| formula | case | method | remark | 2D elastic tensor component C$_{11}$ of one layer [N/m] | 2D elastic tensor component C$_{12}$ of one layer [N/m] |
|---|---|---|---|---|---|
| parallel-stacked WSi$_2$N$_4$ bilayer on the sliding path from AbBcBbA BcCaCcB to AbBcBbA CaAbAaC stacking | layers pressed together at 8 GPa, registry given from bottom to top, anions as capital letters | r²SCAN+rVV10 | not checked against measurements | 601.3 | 168.4 |